DFT results

[DFT (r2SCAN)] La4Y3AlO12 (#2), (100) plane strained biaxially by +2.4%: unit-cell parameter a = 5.608 angstrom, cell parameter along the b axis = 6.069 angstrom, unit-cell edge length c = 8.588 angstrom, mass density = 5.917 g/cc, nearest-neighbor distance averaged over all atoms = 2.176 angstrom, min. Al–1NN distance = 1.943 angstrom
[DFT (r2SCAN)] L12 CoNi3: calculated bandgap energy = 0.00 eV
[rSCAN] Kr (#225) (remark: doubtful): hole eff. mass (directional harmonic avg.) = 2.772 m0
[DFT-PBEsol] In3GaAsSb3 (#160), +1.6% biaxial strain parallel to (10-10), zero out-of-plane strain: calculated bandgap energy = 0.00 eV
[DFT (r2SCAN)] andalusite (Al2SiO5): calculated bandgap energy = 5.66 eV [experiment: band gap 9.2 eV (andalusite, 300 K, normal-incidence specular reflectance)]
[DFT (LDA)] Ir3Si2 (#164), +2% biaxial strain parallel to (0001), zero out-of-plane strain: N(E) within ~0.2 eV of E_F = 0.214 states/eV per atom, total energy per atom referenced to zero strain = 21.30 meV/atom, mean in-plane stress (negative in compression) = 11.79 GPa
[DFT-PBEsol] IrRh3Al12 (#44), applied [100]–[001] shear of +5.4%: N(E) within ~0.4 eV of E_F = 0.219 states/eV per atom, total energy per atom referenced to zero strain = 4.913 meV/atom, tangential stress = 2.096 GPa
[GW (G₀W₀@r²SCAN)] Mg4Sn3S7 (#44), under 1 GPa pressure: calculated E_g (direct) = 1.098 eV